compound & symmetry & system & method & remark & result \\
\hline
RbHgTlCl6 & P312 & neutral Tl interstitial, 27-atom cell, from the pure elements & MACE-MPA-0 (machine-learned potential) & - & formation energy E_f -1.19 eV \\
In2PAs & Pmn21 & (100)-oriented surface, 4.2 Å thick film & DFT-HSE06 & - & calculated band gap 2.33 eV \\
ZnAs2 & P43212 & (001) surface, 4.8 Å film & PBEsol+U & - & E_vac − E_VBM 4.88 eV \\
Pb3Cd2S5 & C2/m & neutral V_S (site 2 of 3), 30 atoms per supercell, pure elements as reference & DFT-PBEsol & - & formation energy E_f 2.23 eV \\
TiSi & Cmmm & (100) surface, 12.6 Å film & rVV10 & - & work function Φ 4.07 eV \\
NiCr2Te4 & I41/amd & Mn_Cr, substituted fraction x = 1/8 & DFT-r2SCAN & doubtful & DOS within ~0.4 eV of EF 0.524 states/eV per atom; spin polarization near EF 41.31 %; net magnetic moment of the simulation cell (spin only) 20.07 Bohr magnetons; largest local magnetic moment (spin contribution) 3.909 Bohr magnetons \\
Hf3N & P6322 & (11-20)-oriented surface, 8.3 Å thick film & DFT-r2SCAN & - & γ_surf 2.79 J/m² \\
InSbSe & Pm & ultrathin sheet, N = 2 layers & PBEsol+D3 & doubtful & conduction band minimum below the vacuum level 3.80 eV \\